[HSE06 (relaxed in HSE06)] F on O's site in amorphous Ga-Zn oxide (Ga:Zn = 1:2), at an O site originally bonded to Ga at 1.92 Å, Zn at 1.96 Å, Zn at 1.99 Å, Zn at 2.09 Å, Fermi level at the conduction band minimum, against ½F2 and ½O2 (remark: a learned potential made the glass; not checked against measurements; one site in one model; the ion has left its site, so it's more like an interstitial near a neutral vacancy; includes a lasting rearrangement of the glass): E_form, charge state -1 = -0.49 eV
[DFT-PBEsol] wurtzite AlN doped with 8.33% Sc on the cation sites, (0001) film at -3% biaxial strain, one quasi-random Al44Sc4N48 cell, single domain (remark: not checked against measurements): elastic stiffness C11 = 396 GPa, elastic stiffness C12 = 176 GPa, elastic stiffness C13 = 123 GPa, elastic stiffness C33 = 389 GPa, elastic stiffness C44 = 89 GPa
[LAK on r2SCAN geometries] a-InGaZnO (In:Ga:Zn = 2:1:1), Zn atom (bonded to 4 O at 1.93 to 2.02 Å), defect-free, quenched sample 5 (remark: such values missed their lab check; a learned potential made the glass): C_Q (e²qQ/h) of ⁶⁷Zn = -18.2 MHz
[DFT (r2SCAN)] 3C-SiC (F-43m) with Ge on 6.25% of the C sites (3.0×10²¹ cm⁻³), periodic array of neutral dopants, at the undoped r2SCAN lattice, no spin-orbit coupling (remark: not checked against measurements): shift caused by doping in the lowest of the levels split from the top of the valence band = -0.674 eV, weight of the lowest split VBM level in the spectral function = 40 %, energy shift upon doping of the second-lowest component of the split valence band maximum = 0.661 eV, spectral weight of the second-lowest sublevel of the split valence band edge = 56 %
[transition-state theory on HSE06-D3(BJ)//r2SCAN+rVV10] H/Ge(100)-(2×1) at one H per dimer atom, reaction Ge-H* + Ge2H6 → Ge-GeH3* + GeH4, 1.28 nm² cell, gas at 10 Pa (remark: r2SCAN+rVV10 missed its lab check on sticking probabilities; a lower path may exist; with estimated vibrations): log10 of the net rate per site in s⁻¹ at 150 °C, for this reaction in the absence of competing ones = -19.6, log10 of the net rate per site in s⁻¹ at 250 °C, for this reaction in the absence of competing ones = -15.8, log10 of the net rate per site in s⁻¹ at 350 °C, for this reaction in the absence of competing ones = -13.1, log10 of the net rate per site in s⁻¹ at 450 °C, for this reaction in the absence of competing ones = -11.2
[PBEsol ΔSCF on r2SCAN+rVV10 geometries] hydroxylated (-111) surface of monoclinic HfO2 with 2.3 terminal and 2.3 bridging OH groups per nm², surface O atom (bonded to 3 Hf, and to Mo of the adsorbate; 1.1 Å below the adsorbate-free surface's top heavy atom) beside the adsorbed product of the step O-H* + MoOCl4 → O-MoOCl3* + HCl, coverage 0.76 per nm² (remark: its lab check passed, but had no case like this; the product may have lower forms): O 1s core-electron binding energy (CEBE) from the adsorbate-free substrate's vacuum level on a scale anchored to one measured line = 535.34 eV, O 1s relative binding energy (substrate line set to zero) = 0.00 eV
[rev-vdW-DF2] NbH2(ads) on NbSi2(10-12) with Si termination (remark: the surface itself rearranges): minimum bond length from adsorbed-species niobium to surface silicon = 2.52 Å, shortest bond between an Nb atom of the adsorbate and an Nb atom of the surface = 2.71 Å, minimum bond length from adsorbed-species hydrogen to surface niobium = 1.96 Å, longest Nb-H bond length in the adsorbate = 2.11 Å
[PBE0-D3(BJ)//ωB97X-D3(BJ)] gas-phase dissociative electron attachment e⁻ + SnMe3(NMe2) → SnMe3⁻ + NMe2 (remark: not checked against measurements): thermodynamic threshold energy at 0 K = 1.09 eV
[RPBE] substitutional Si on Ti sites at the (113) twin boundary of C54-TiSi2, one antisite atom per 0.72 nm², with a the shortest axis and c the longest (remark: not checked against measurements; the fracture surfaces are metastable): E_seg(free surface) − E_seg(interface) per antisite atom in the Rice-Wang model, with E_seg negative if bound and the most stable site on either fracture surface = -1.64 eV
[DFT (r2SCAN)] TiN (Fm-3m), interstitial He, most stable site, He next to 4 N and 4 Ti: smallest ħω of the three localized He modes in a rigid host lattice = 99 meV, second-lowest of the three local vibrational mode energies of He (host atoms fixed) = 99 meV, energy of the highest of the three local vibrational modes of He in a frozen host lattice = 99 meV
[r2SCAN-D4/SMD//B3LYP-D4] Ge–Sn bond cleavage in Ge(OH)3-SnH3 (a cluster model of GeSn) by HF in aqueous solution, 3 further explicit waters, etchant at 1 mol/L, associative path (remark: this method missed its lab check; the change with temperature is unreliable): log₁₀(k_TST/s⁻¹) per bond (80 °C, [etchant] = 1 M) = -6.1
[r2SCAN + T-matrix and Boltzmann transport] 4H-SiC (P63mc), P on Si's site, 4H polytype, quasi-cubic (k) Si site, charge +1, no free-carrier scattering, averaged over directions (remark: this method missed its lab check on dopants that give free carriers; the defect's scattering is probably a little low): critical defect concentration for a 10% drop in κ_L at room temperature = 3.3e+20 cm^-3
[ωB97M-V/SMD//B3LYP-D4] the first intermediate in the aqueous cleavage of the Si-O bond of SiH(OSiH3)2-OSiH3 (a cluster model of hydrogen silsesquioxane) by acid hydrolysis with H3O⁺, 3 further explicit waters, etchant at 1 mol/L, associative path; at this point: adduct: Wiberg bond index of the Si–O bond to the leaving group = 0.73, partial charge on the central Si from IAO population analysis = 1.64 e, partial charge on the leaving oxygen from intrinsic atomic orbital analysis = -1.01 e
[HISS] monoclinic ZrO2 (P21/c), Si on Zr's site, net spin 1 μB at charge +1 and 0 μB at charge 0, in a metastable form at charge 0 (remark: it has rearranged away from the named sites; the host also self-traps holes; such values missed their lab check): E_em for hole capture at q = 0 (vertical, if radiative) = 0.07 eV, vertical optical ionization energy, hole to the valence band, initial charge state +1 = 3.28 eV
[DFT (r2SCAN)] c-In2O3, substitutional carbon impurity at the oxygen site, charge +4, C relaxed off the site, like an interstitial beside a vacancy: 5th shortest C···In contact distance among In atoms adjacent to C or to its initial position = 4.60 Å
[rev-vdW-DF2//r2SCAN+rVV10] Ir(111) carrying one adatom, reaction IrCl2(CO)* → IrCl2(CO)(g) at the added Ir atom (originally bonded to 3 Ir), 1.59 nm² cell (remark: not checked against measurements; a state may be metastable): energy change on desorption of the etch product = 3.98 eV